Simulation summary

* wurtzite GaN (P63mc), Si on Ga's site next to Zn on Ga's site, charge 0, C1 symmetry, local vibrational mode: the 6th highest of 8, in a phonon gap: DFT (r2SCAN) angle of the mode eigenvector to the crystallographic c axis at the defect's silicon atom 76 °